First-principles data

Sc₃CuZnCd₂Si₂ (Amm2); SevenNet-l3i5 (machine-learned potential); Hill-averaged shear modulus GH: 32.15 GPa; Young's modulus (Voigt–Reuss–Hill average): 86.46 GPa; largest normal-mode wavenumber at the simulation cell's Brillouin-zone center: 284.0 cm^-1; Sc₃CuZn₃Si₂–Sc₃CuCd₃Si₂ mixing energy (P6̄2m endmembers as reference): 1.392 meV/atom; VRH Poisson's ratio: 0.344; longitudinal wave speed cL in a polycrystal: 4.960 km/s
InGaAl4P2As4 (C2/m); MACE-MPA-0 (machine-learned potential); Hill-averaged shear modulus GH: 37.99 GPa; Young's modulus (Voigt–Reuss–Hill average): 99.07 GPa; largest normal-mode wavenumber at the simulation cell's Brillouin-zone center: 244.4 cm^-1; GaAl₂PAs₂–InAl₂PAs₂ mixing energy (Immm endmembers as reference): 0.845 meV/atom; VRH Poisson's ratio: 0.304; longitudinal wave speed cL in a polycrystal: 5.258 km/s